DFT results

bare alpha-Al₂O₃ (0001), surface Al atom (bonded to 5 O; 1.5 Å below the adsorbate-free surface's top heavy atom) beside intact adsorbed SiHCl3, adsorbed at a surface density of 0.73 × 10¹⁴ per cm² by PBEsol ΔSCF on r2SCAN+rVV10 geometries (remark: its lab check passed, but had no case like this; its calibration, in a metal, may not carry over; at best metastable, as a reacted form is lower; a bond of the surface opens) => Al 2p3/2 BE (vs. E_vac of the adsorbate-free surface, one-point calibration to experiment) 78.71 eV